r2SCAN gives He trapped at a vacancy of N in Ti2N in P42/mnm (He next to 4 Ti) a minimum He-Ti distance of 1.91 Å, a separation between He and the nearest non-vacant Ti site of the ideal lattice of 1.74 Å and a separation between the helium atom and the closest vacant nitrogen lattice site of 1.8 Å.